Simulation summary

O6Pb2TiZr [I4mm, #107]; GGA-PBE (remark: doubtful: the cell and its end members may not have kept one structure); mixing energy relative to PbTiO3 and PbZrO3 in the P4mm structure: 12.10 meV atom⁻¹